First-principles data

face-centered cubic palladium by optB86b-vdW => elastic constant C44 70.94 GPa [expt.: C44 71.37 GPa (single crystal, 293 K, ultrasonic)]
osbornite (titanium(III) nitride) by DFT (LDA) => elastic constant C44 180.3 GPa, Poisson's ratio (Hill average) 0.229, longitudinal speed of sound in a polycrystal 10.45 km/s, transverse speed of sound in a polycrystal 6.196 km/s, elastic Debye temperature 977.0 K [expt.: C44 170 GPa (cubic), Poisson's ratio 0.23 (298 K), longitudinal speed of sound 9.4 km/s (Brillouin scattering), transverse speed of sound 5.72 km/s (Brillouin scattering), Debye temperature 650 K]
BiSb3Se6 in R3m by PET-OMat-S+D3(BJ) (machine-learned potential) => elastic constant C44 22.85 GPa, Poisson's ratio (Hill average) 0.292
Be5Zn intermetallic in P6/mmm by PET-OMAD-S (machine-learned potential) => elastic constant C44 83.65 GPa, Poisson's ratio (Hill average) 0.173, longitudinal speed of sound in a polycrystal 8.186 km/s, transverse speed of sound in a polycrystal 5.147 km/s, elastic Debye temperature 805.0 K
vanadium tungsten molybdenum silicide VWMo2Si8 in I-4m2 by PET-OMAD-S (machine-learned potential) => elastic constant C44 165.8 GPa
AuGaAl intermetallic in F-43m, lattice parameters set to CuGaAl values by DFT (PBEsol) => elastic constant C44 38.20 GPa, Poisson's ratio (Hill average) 0.440, longitudinal speed of sound in a polycrystal 5.060 km/s, transverse speed of sound in a polycrystal 1.663 km/s, elastic Debye temperature 225.1 K
CuPt-ordered In0.5Ga0.5P by GFN1-xTB (tight binding) => elastic constant C44 29.17 GPa, Poisson's ratio (Hill average) 0.300, Vickers hardness (empirical estimate) 4.913 GPa, longitudinal speed of sound in a polycrystal 5.185 km/s, transverse speed of sound in a polycrystal 2.769 km/s, elastic Debye temperature 318.8 K
TiTaCSi in R3m by MACE-MPA-0 (machine-learned potential) => elastic constant C44 54.04 GPa, Poisson's ratio (Hill average) 0.337, longitudinal speed of sound in a polycrystal 5.462 km/s, transverse speed of sound in a polycrystal 2.707 km/s, elastic Debye temperature 379.6 K
niobium titanium nitride Nb3Ti2N5 in I4/mmm by PET-OMat-S (machine-learned potential) => elastic constant C44 69.05 GPa, Poisson's ratio (Hill average) 0.314, longitudinal speed of sound in a polycrystal 7.926 km/s, transverse speed of sound in a polycrystal 4.130 km/s, elastic Debye temperature 627.7 K
fcc platinum by DFT (PBEsol) => elastic constant C44 74.59 GPa [expt.: C44 76.5 GPa (single crystal, 300 K)]
zirconium(IV) selenide in P-3m1 by SevenNet-l3i5+D3(BJ) (machine-learned potential) => elastic constant C44 13.12 GPa, Poisson's ratio (Hill average) 0.268
CrMoN2 in P63/mmc by MACE-MPA-0 (machine-learned potential) => elastic constant C44 200.8 GPa, Poisson's ratio (Hill average) 0.290, longitudinal speed of sound in a polycrystal 9.114 km/s, transverse speed of sound in a polycrystal 4.958 km/s, elastic Debye temperature 782.4 K
TiAgAl intermetallic in P3m1 by EAM (force field) => elastic constant C44 16.10 GPa, Poisson's ratio (Hill average) 0.378, longitudinal speed of sound in a polycrystal 4.465 km/s, transverse speed of sound in a polycrystal 1.979 km/s, elastic Debye temperature 256.7 K
ordered KBr0.5I0.5 in P4/mmm by PET-MAD-S 1.6+D3(BJ) (machine-learned potential) => elastic constant C44 3.14 GPa
barium lanthanum ruthenium oxide Ba2LaRu3O9 in P-3m1 by PET-OMat-S (machine-learned potential) => elastic constant C44 48.32 GPa, Poisson's ratio (Hill average) 0.344, longitudinal speed of sound in a polycrystal 5.657 km/s, transverse speed of sound in a polycrystal 2.762 km/s, elastic Debye temperature 392.1 K
Ba3ZrPb2O9 in P-3m1 by MACE-MPA-0 (machine-learned potential) => elastic constant C44 67.61 GPa
Cd2HgZnS4 in P3m1, P3m1 order with 30% unlike pairs by Stillinger-Weber (force field) => elastic constant C44 30.47 GPa, highest zone-centre vibration of the computed cell 441.6 cm⁻¹, energy relative to the P3m1 order with 40% unlike pairs -0.230 meV/atom
Al3SbAs2 in P3m1, lattice parameters set to Ga3SbAs2 values by SevenNet-0 (machine-learned potential) => elastic constant C44 21.88 GPa, Poisson's ratio (Hill average) 0.314, longitudinal speed of sound in a polycrystal 4.846 km/s, transverse speed of sound in a polycrystal 2.523 km/s, elastic Debye temperature 284.9 K
ordered In0.25Ga0.25Al0.5Sb in P-42m by MACE-MPA-0+D3(BJ) (machine-learned potential) => elastic constant C44 32.00 GPa
HfSiC2 in R3m by PET-MAD-S 1.6 (machine-learned potential) => elastic constant C44 31.80 GPa, Poisson's ratio (Hill average) 0.325, longitudinal speed of sound in a polycrystal 5.748 km/s, transverse speed of sound in a polycrystal 2.928 km/s, elastic Debye temperature 414.4 K
ThCu2 intermetallic in P6/mmm by MACE-MPA-0 (machine-learned potential) => elastic constant C44 31.30 GPa, Poisson's ratio (Hill average) 0.359, longitudinal speed of sound in a polycrystal 3.771 km/s, transverse speed of sound in a polycrystal 1.770 km/s, elastic Debye temperature 219.6 K
strontium manganese vanadium oxide Sr2MnVO6 in P4/mmm by PET-OMat-S (machine-learned potential) => elastic constant C44 89.63 GPa, Poisson's ratio (Hill average) 0.239, longitudinal speed of sound in a polycrystal 6.687 km/s, transverse speed of sound in a polycrystal 3.917 km/s, elastic Debye temperature 564.3 K
hcp Cu in P63/mmc by PET-OMat-S (machine-learned potential) => elastic constant C44 40.96 GPa, Poisson's ratio (Hill average) 0.349, longitudinal speed of sound in a polycrystal 4.810 km/s, transverse speed of sound in a polycrystal 2.319 km/s, elastic Debye temperature 340.9 K [expt.: Cu (3-layer polytype, Fm-3m): Debye temperature 315 K (calorimetric, Debye curve matched to heat capacity at half of 3R); Cu (Fm-3m): Poisson's ratio 0.35 (annealed), longitudinal speed of sound 4760 m/s (298 K, annealed); Cu (fcc, Fm-3m): transverse speed of sound 2325 m/s]
VFeBi in F-43m by AM05 => elastic constant C44 12.38 GPa, Poisson's ratio (Hill average) 0.410, longitudinal speed of sound in a polycrystal 4.335 km/s, transverse speed of sound in a polycrystal 1.689 km/s, elastic Debye temperature 223.2 K
cobalt tin antimonide CoSnSb2 in R3m by PET-OMat-S (machine-learned potential) => elastic constant C44 1.92 GPa, Poisson's ratio (Hill average) 0.444
calcium antimonide Ca2Sb in I4/mmm, lattice parameters set to Ca2Bi values by PET-MAD-S 1.6 (machine-learned potential) => elastic constant C44 25.22 GPa, Poisson's ratio (Hill average) 0.189, longitudinal speed of sound in a polycrystal 4.434 km/s, transverse speed of sound in a polycrystal 2.746 km/s, elastic Debye temperature 281.4 K
ordered Ca3Sn0.5Ge0.5O in P4/mmm by SevenNet-l3i5 (machine-learned potential) => elastic constant C44 36.51 GPa, Poisson's ratio (Hill average) 0.260, longitudinal speed of sound in a polycrystal 5.462 km/s, transverse speed of sound in a polycrystal 3.110 km/s, elastic Debye temperature 366.9 K
CoPd2Fe intermetallic in P4/mmm by EAM (force field) => elastic constant C44 91.19 GPa, Poisson's ratio (Hill average) 0.357, longitudinal speed of sound in a polycrystal 5.082 km/s, transverse speed of sound in a polycrystal 2.397 km/s, elastic Debye temperature 339.2 K
L12 Pt3Sc by DFT (LDA) => elastic constant C44 143.2 GPa, Poisson's ratio (Hill average) 0.296, longitudinal speed of sound in a polycrystal 4.815 km/s, transverse speed of sound in a polycrystal 2.591 km/s, elastic Debye temperature 348.8 K
NbMoCo6 intermetallic in P-6m2 by SevenNet-0 (machine-learned potential) => elastic constant C44 54.10 GPa, Poisson's ratio (Hill average) 0.397, longitudinal speed of sound in a polycrystal 5.665 km/s, transverse speed of sound in a polycrystal 2.344 km/s, elastic Debye temperature 346.3 K
titanium vanadium niobium nitride TiVNbN3 in P3m1 by PET-OMat-S (machine-learned potential) => elastic constant C44 162.2 GPa, Poisson's ratio (Hill average) 0.304, longitudinal speed of sound in a polycrystal 8.139 km/s, transverse speed of sound in a polycrystal 4.322 km/s, elastic Debye temperature 671.8 K
wurtzite cadmium(II) telluride, hexagonal wurtzite as starting point by PET-OMat-S (machine-learned potential) => elastic constant C44 10.91 GPa, Poisson's ratio (Hill average) 0.326, longitudinal speed of sound in a polycrystal 2.995 km/s, transverse speed of sound in a polycrystal 1.522 km/s, elastic Debye temperature 153.2 K [expt.: CdTe (zincblende, F-43m): Poisson's ratio 0.41, longitudinal speed of sound 3.35 km/s, transverse speed of sound 1.7 km/s (300 K), Debye temperature 160 K (calorimetric, low-temperature limit)]